First-principles data

[DFT (r2SCAN)] Zr6NiGa2 (P-62m): volume = 19.9 Å³ per atom
[DFT (r2SCAN)] Ba2S3 (100) surface (I41md): specific surface energy = 0.35 J/m2
[Boltzmann equation in r2SCAN+rVV10] MgCd2ZnSe4 (I-42m), temperature: 300: κ_l,avg (300 K, phonon BTE, r2SCAN) = 5.79 W/mK, smallest eigenvalue of the κ_L tensor at room temperature (r2SCAN-BTE) = 5.22 W/mK, κ_L anisotropy (max/min) at room temperature from the r²SCAN phonon BTE = 1.17, mean relative phonon linewidth at room temperature (BTE, r2SCAN) = 1.50 %, coherence fraction κ_C/(κ_P + κ_C) at room temperature from r2SCAN BTE calculations = 2.00 %
[r2SCAN+U] PbCuAsO4 (011) surface (P-1): specific surface energy = 0.30 J/m2
[r2SCAN+rVV10] SrP2 (010) surface (P21/c): VBM depth below vacuum = 2.99 eV
[DFT (r2SCAN)] PdAg2 (C2/m): magnetization M = 0.00 μB per atom
[DFT (r2SCAN)] GdZnGa (P63/mmc): max. atomic moment = 7.20 Bohr magnetons, J_s = 1.41 T, abs((N_↑ − N_↓)/(N_↑ + N_↓)) at E_F = 2 %, ferromagnetic stabilization energy relative to the lowest competing magnetic order = 11 meV per magnetic atom
[linear response in r2SCAN] NdRhCu (Imma): total EPC strength = 0.26